Calculated properties

bare Rh(111) substrate, ordered monolayer of the carboxylic acid C7HF5O2 (R-COOH → RCOO* + ½ H2, R = pentafluorophenyl), 4.02 molecules/nm², 2 per cell
functional: r²SCAN+rVV10 on rev-vdW-DF2 geometries
remark: this kind of calculation missed its lab check; such changes were mostly too negative
change in work function on coating: 0.13 eV

bare m-ZrO₂(001) surface, ordered monolayer of the alcohol C12H26O (R-OH → RO* + H*, R = dodecyl, H* on a surface anion), 3.73 molecules/nm², 1 per cell
functional: optB88-vdW on rev-vdW-DF2 geometries
remark: this kind of calculation missed its lab check; such changes were mostly too negative; the surface may rebuild to a lower form
change in work function on coating (the step in the vacuum level, with no band bending): -1.17 eV

bare Ir(111) substrate, ordered monolayer of the amine C6H7N (R-NH2 → RNH2*, R = phenyl), 4.49 molecules/nm², 2 per cell
functional: optB88-vdW on rev-vdW-DF2 geometries
remark: this kind of calculation missed its lab check; such changes were mostly too negative; noisy by about 0.05 eV; not every molecule is bonded to the surface
change in work function on coating: -2.03 eV